Simulation summary

Co5AgNi4 in P3m1; PET-OMat-S (machine-learned potential); second-order elastic constant C44 55.00 GPa; νH 0.319; vL (polycrystal) 5.506 km s⁻¹; polycrystalline shear wave velocity 2.842 km s⁻¹; elastic Debye temperature θD 418.8 K
Ga3Al3As5Sb in P3m1; SevenNet-l3i5 (machine-learned potential); second-order elastic constant C44 25.13 GPa; νH 0.295; empirically predicted hardness HV 4.203 GPa; vL (polycrystal) 4.677 km s⁻¹; polycrystalline shear wave velocity 2.520 km s⁻¹; elastic Debye temperature θD 287.1 K
PbSi5N8 in I-4; PET-MAD-S 1.6 (machine-learned potential); second-order elastic constant C44 149.8 GPa
NaTiNCl in R3m; PET-OMat-S (machine-learned potential); second-order elastic constant C44 25.01 GPa; νH 0.267; vL (polycrystal) 6.008 km s⁻¹; polycrystalline shear wave velocity 3.389 km s⁻¹; elastic Debye temperature θD 452.7 K
Sn3Ge3N8 in R-3m; PET-OMAD-S (machine-learned potential); second-order elastic constant C44 118.0 GPa; νH 0.227; empirically predicted hardness HV 19.99 GPa; vL (polycrystal) 7.290 km s⁻¹; polycrystalline shear wave velocity 4.334 km s⁻¹; elastic Debye temperature θD 632.1 K
Hf5SiN8 in F-43m; PBE; second-order elastic constant C44 109.2 GPa; νH 0.294; vL (polycrystal) 6.112 km s⁻¹; polycrystalline shear wave velocity 3.304 km s⁻¹; elastic Debye temperature θD 473.2 K
CrNiSb in P-62m; PET-OMat-S (machine-learned potential); second-order elastic constant C44 27.64 GPa
InB2P2As in I-4m2; PET-OMat-S (machine-learned potential); second-order elastic constant C44 75.57 GPa
V3Ti2Ge3 in P6_3/mcm; PET-OMat-S (machine-learned potential); second-order elastic constant C44 46.28 GPa
In2GaAlSe6 in P-6m2; MACE-MPA-0 (machine-learned potential); second-order elastic constant C44 22.47 GPa
Mg2SnSiO6 in R3; SevenNet-0 (machine-learned potential); second-order elastic constant C44 62.42 GPa; νH 0.286; vL (polycrystal) 7.509 km s⁻¹; polycrystalline shear wave velocity 4.111 km s⁻¹; elastic Debye temperature θD 625.9 K
RbLaSn2O6 in P4/mmm; SevenNet-l3i5 (machine-learned potential); second-order elastic constant C44 76.46 GPa; νH 0.257; vL (polycrystal) 6.231 km s⁻¹; polycrystalline shear wave velocity 3.563 km s⁻¹; elastic Debye temperature θD 488.7 K